Task: estimate the AM05 result for the (110) surface of Mn-Au compound Mn3Au4 (space group #139) (d_slab = 11.7 Å) (remark: not the ground state).
Answer: vacuum work function 4.55 eV

Q: What does r²SCAN+SOC give for the (100) surface of LaRu2GeP (space group #107) (d_slab = 6.2 Å)?
A: The vacuum work function is 4.00 eV.

Q: What does HSE06 give for a substitutional Y impurity at the Hf site (Y_Hf) in a sheet of Hf3S4Se2 (site fraction 1/12) (remark: doubtful)?
A: The vacuum work function is 6.51 eV.

Task: estimate the LDA result for the (100) surface of Pd5Se (palladium selenide) (space group #12) (d_slab = 11.5 Å).
Answer: vacuum work function 4.94 eV

Task: estimate the HSE06 result for the (10-10) surface of Nb2CoAl3 (space group P63/mmc) (8.9 Å film).
Answer: vacuum work function 3.91 eV

Task: estimate the vdW-DF-C09 result for a free-standing 2D crystal of Hf2TaSe6 (hafnium tantalum selenide) (space group #148) (2 monolayers).
Answer: vacuum work function 5.07 eV

Q: What does HSE06 give for a film, in (110) orientation, of Mn-Au-Cu compound MnAu8Cu2 (thickness ≈ 8 Å, indices referred to the ordered cell, Hg substituted for the outermost Au)?
A: The vacuum work function is 4.47 eV.

Task: estimate the HSEsol result for the (110) surface of Fe-Rh-Ga compound FeRh5Ga4 (space group #123) (d_slab = 8.4 Å).
Answer: vacuum work function 4.92 eV

Task: estimate the r2SCAN result for the (10-10) surface of SrNiSi2 (strontium nickel silicide) (space group #166) (d_slab = 6.7 Å).
Answer: vacuum work function 3.58 eV

Task: estimate the PBEsol result for the (010) surface of V-W-Ru compound V3WRu2 (space group #65) (d_slab = 6.4 Å).
Answer: vacuum work function 4.88 eV

Task: estimate the PBEsol result for the (110) surface of Cr-Ru-Al compound CrRu5Al4 (space group #123) (d_slab = 8.4 Å).
Answer: vacuum work function 4.85 eV

Task: estimate the r²SCAN+SOC result for the (11-20) surface of Pd-Sn compound PdSn (space group #194) (d_slab = 6.1 Å).
Answer: vacuum work function 4.52 eV

Task: estimate the PBEsol result for the (110) surface of W-Ru-Al compound WRu2Al (space group #123) (d_slab = 6.3 Å).
Answer: vacuum work function 4.86 eV

Q: What does PBEsol give for the (10-11) surface of Pt-Pd-In compound Pt2PdIn4 (space group #166) (d_slab = 10.8 Å)?
A: The vacuum work function is 4.11 eV.

Q: What does BLYP give for the (001) surface of Au-Ag compound AuAg3 (space group #63) (d_slab = 7.1 Å) (remark: doubtful: the k-mesh, or the interpolation on it, may be too coarse)?
A: The vacuum work function is 4.45 eV.

Task: estimate the HSE06+D3(BJ) result for a free-standing 2D crystal of TaWS3Te (space group #8) (1 monolayer) (remark: doubtful).
Answer: vacuum work function 5.87 eV